Crystal; System; Method; Remark; Energy of molecular adsorption, with negative values meaning bound [eV]
amorphous Al2O3 with 7.2 OH per nm²; butylsilane adsorbed, 1.11 nm² cell; r2SCAN+rVV10; "not checked against measurements; includes a surface proton's move; one patch of a glass that a learned potential made; the slab has a lower form"; -0.78
bare TiN(100); "WCl5 adsorbed on a full inhibitor layer of bis(dimethylamino)dimethylsilane (bound by SiMe2(NMe2)2 → SiC4H12N* + C2H6N*; 1.1 per nm²), less one molecule per cell,, 1.78 nm² cell"; optB88-vdW//r2SCAN+rVV10; "not checked against measurements; its electronic state is in doubt"; -5.62